Simulation summary

SnPb₂S₃ [Immm, No. 71] | BEEF-vdW | calculated min. direct gap: 0.337 eV
HfBaLi₂O₄ [I4̄2m, No. 121] | MGGAC | calculated min. direct gap: 5.148 eV